DFT results

c-SiSiSi/Mo(321)
functional: r²SCAN+rVV10//rev-vdW-DF2
remark: the same calculation in rev-vdW-DF2 missed its lab check; an adsorbate's atoms are at most weakly bonded to each other
formation energy (against SiH4(g) and H2(g)): -3.77 eV

adsorbed CH3C(CH2)N on Co(0001)
functional: RPBE//rev-vdW-DF2
remark: the same calculation in rev-vdW-DF2 missed its lab check
formation energy (against CH4(g), NH3(g) and H2(g)): 3.85 eV

F interstitial in amorphous In-Ga-O (In:Ga = 2:1), site where it relaxes to a fluoride ion in the -1 charge state, d(F–In) = 2.25, 2.25, 2.42 Å, EF = EC, μ_F = ½E(F2)
functional: HSE
remark: a learned potential made the glass; not checked against measurements; one site in one model
formation energy (charge -1): -3.01 eV

cyclo[C(CH3)(SiH2)CHCHCHCH] adsorbate on the Si-terminated PtSi(011) facet (axes b < a < c)
functional: RPBE//rev-vdW-DF2
remark: the same calculation in rev-vdW-DF2 missed its lab check
formation energy (against CH4(g), SiH4(g) and H2(g)): 6.52 eV

CN-precovered Rh(111) (2.0 CN per nm²) with adsorbed RhCl(PF3), 1.01 nm² of surface per periodic cell
functional: r²SCAN+rVV10//rev-vdW-DF2
remark: the same calculation in rev-vdW-DF2 missed its lab check on clean surfaces; the slab's lower magnetic state isn't used
formation energy (against Rh(s), HCl(g), HF(g), PH3(g) and H2(g)): -4.27 eV
change in adsorption energy from the clean surface (positive if weaker): -0.41 eV

CH3CH2C surface species on an Al3Ti(110) slab with aluminum termination
functional: optB88-vdW//rev-vdW-DF2
remark: the same calculation in rev-vdW-DF2 missed its lab check
formation energy (against CH4(g) and H2(g)): 2.34 eV

interstitial O near the interface of amorphous HfO2 on amorphous InGaZn4O7, 7.1 Å into the amorphous InGaZn4O7 from interface 1, bonded to 1 In + 1 O + 1 Zn at charge 0, bonded to 1 Ga + 1 In + 1 Zn at charge -2, Fermi level at the VBM of amorphous InGaZn4O7, against O2 molecules
functional: r²SCAN
remark: one site in one model; the defect moves or rebonds away from this site; not checked against measurements
formation energy (charge -1): 1.65 eV

V_O near the Al2O3/Al0.25Ga0.75N(0001) interface, Al0.25Ga0.75N(0001)/a-Al2O3, Ga face, interface 1, 4.8 Å into a-Al2O3, site coordinated by 3 Al, Fermi energy at the Al0.25Ga0.75N valence-band edge, vs. O2 molecules
functional: HSE
remark: one site in one model; not checked against measurements
formation energy (charge +1): 3.83 eV
formation energy (charge 0): 6.34 eV

Cl_O in amorphous In-Ga oxide (In:Ga = 1:5), O site originally coordinated by three Ga at 1.83, 1.95 and 1.95 Å, Fermi level at the CBM, relative to ½Cl2 and ½O2
functional: HSE06 (relaxed in HSE06)
remark: a learned potential made the glass; not checked against measurements; one site in one model
formation energy (charge +1): 2.20 eV
formation energy (charge -1): 3.13 eV

atomic N adsorbed on N/Ti-terminated TiN(100)
functional: r²SCAN+rVV10//rev-vdW-DF2
remark: the same calculation in rev-vdW-DF2 missed its lab check
formation energy (against NH3(g) and H2(g)): 1.94 eV

SiCl2CH3 adsorbed on Si-terminated TaSi2(10-12)
functional: optB88-vdW//rev-vdW-DF2
remark: the same calculation in rev-vdW-DF2 missed its lab check
formation energy (against CH4(g), SiH4(g), HCl(g) and H2(g)): -2.34 eV

Ti(cyclo[CCHCHCHCHCH])(C6H6) adsorbed on Si-terminated C49-TiSi2(021) (axes a < c < b)
functional: optB88-vdW//rev-vdW-DF2
remark: the same calculation in rev-vdW-DF2 missed its lab check
formation energy (against Ti(s), CH4(g) and H2(g)): 10.55 eV

CH3CH(C)NCHCNCCH2 adsorbed on Ni(111)
functional: rev-vdW-DF2
remark: this method missed its lab check
formation energy (against CH4(g), NH3(g) and H2(g)): 8.95 eV

H interstitial in amorphous Ga-Zn-O (Ga:Zn = 5:1), site-averaged, Fermi level at the conduction band minimum (n-type limit), ½H2 reference
functional: DD-PBE0
remark: a learned potential made the glass; not checked against measurements
formation energy (charge +1): 0.56 eV
formation energy (charge -1, counting only the hydride at -1): 0.03 eV

IrCl adsorbed on Ir(111) precovered with 9.7 O per nm², 1.03 nm² cell
functional: RPBE//rev-vdW-DF2
remark: the same calculation in rev-vdW-DF2 missed its lab check on clean surfaces; the layer rearranges into a higher form than its reference, and a lower one may exist; the search may have missed a lower arrangement of the layer
formation energy (against Ir(s), HCl(g) and H2(g)): 0.34 eV
change in adsorption energy from the clean surface (positive if weaker): 0.23 eV

an O vacancy near the interface of Al2O3 on GaN(0001), 2.7 Å into the amorphous Al2O3 from interface 1, the Ga face, (0001), of GaN against Al2O3, at a site bonded to 3 Al, Fermi level at the VBM of GaN, against O2 molecules
functional: HSE
remark: one site in one model; a nearby site is lower; a lower state of another sort isn't counted; not checked against measurements
formation energy (charge 0): 6.31 eV

interstitial H near the interface of SiO2 with the polar 4H-SiC faces, (0001) and (000-1), 1.6 Å into the amorphous SiO2 from interface 1, the Si face, (0001), of 4H-SiC against SiO2, bonded to 1 O at charge +1, bonded to 1 Si at charge -1, Fermi level at the VBM of 4H-SiC, against H2 molecules
functional: r²SCAN
remark: one site in one model; the H stays a proton, with its electrons on the stack's own atoms; not checked against measurements
formation energy (charge 0): 2.30 eV

dmap adsorbed on Ni/Si-terminated NiSi(010) (axes b < a < c), dmap: 1-dimethylamino-2-propoxide
functional: rev-vdW-DF2
remark: this method missed its lab check
formation energy (against CH4(g), H2O(g), NH3(g) and H2(g)): 2.33 eV

c-CCHCHCHCHCH/Cu(111)
functional: RPBE//rev-vdW-DF2
remark: the same calculation in rev-vdW-DF2 missed its lab check
formation energy (against CH4(g) and H2(g)): 8.62 eV

Cl_O in amorphous In-Ga-Zn-O (In:Ga:Zn = 2:2:1), O site, original bond lengths Ga–O 1.93 Å, In–O 2.09 and 2.15 Å, Zn–O 2.15 Å, EF at the CBM, referenced to ½Cl2 and ½O2
functional: HSE
remark: a learned potential made the glass; not checked against measurements; one site in one model; includes a lasting rearrangement of the glass
formation energy (charge -1): 3.43 eV

Cl on O's site in amorphous In-Ga-Zn oxide (In:Ga:Zn = 1:1:2), at an O site originally bonded to Ga at 1.90 Å, Zn at 2.08 Å, In at 2.09 Å, Zn at 2.25 Å, Fermi level at the conduction band minimum, against ½Cl2 and ½O2
functional: r²SCAN
remark: a learned potential made the glass; not checked against measurements; one site in one model
formation energy (charge +1): 1.23 eV

nitrogen-on-oxygen substitutional defect in InGaZnO4 (amorphous), n-type limit (EF at the CBM), chemical potentials set by ½N2 and ½O2, original first shell of the O site: Zn at 1.96 Å, In at 2.03 and 2.08 Å
functional: r²SCAN
remark: a learned potential made the glass; not checked against measurements, and a related check on crystals missed; a single hole may be bound too weakly; one site in one model
formation energy (charge 0): 4.32 eV

amorphous In-Ga-O (In:Ga = 3:1) containing one interstitial O2 molecule, cavity-adjacent position occupied in the 0 charge state by spin-triplet O2, both O atoms uncoordinated by metal, εF at the CBM, chemical potential taken from O2 gas
functional: r²SCAN
remark: a learned potential made the glass; not checked against measurements, and a related check on crystals missed; without dispersion; one site in one model
formation energy (charge 0): 0.90 eV
formation energy (charge -1): 0.75 eV
formation energy (charge -2): 0.73 eV

CHNH adsorbed on the Al-terminated θ-CuAl2(001) surface
functional: RPBE//rev-vdW-DF2
remark: the same calculation in rev-vdW-DF2 missed its lab check
formation energy (against CH4(g), NH3(g) and H2(g)): 1.44 eV